With DFT-r2SCAN, we obtain for lanthanum silicide (La₅Si₄) (space group P4₁2₁2) a D_calc of 5.25 g cm⁻³, a decomposition energy (negative if stable) of 6 meV/atom, a cohesive energy Ec of 5.03 eV/atom and a density of states at the Fermi energy of 0.71 per eV per atom. Experiment gives it a density of 5.372 g/cm³ (X-ray).

Calculations on NbSbO5 (space group Cc) with DFT-r2SCAN yield a D_calc of 5.92 g cm⁻³, a decomposition energy (negative if stable) of 7 meV/atom and a cohesive energy Ec of 5.45 eV/atom.

With r²SCAN+rVV10, we obtain for gallium aluminum phosphide (GaAl₃P₄) (space group Pmn2₁) a D_calc of 2.80 g cm⁻³, a decomposition energy (negative if stable) of 9 meV/atom and a cohesive energy Ec of 4.23 eV/atom.

Calculations on NiAl intermetallic (space group Pnma) with DFT-r2SCAN yield a D_calc of 5.98 g cm⁻³, a cohesive energy Ec of 4.69 eV/atom and a density of states at the Fermi energy of 0.337 per eV per atom. Experiment gives NiAl (Pm-3m) a density of 5.9 g/cm³ (298 K).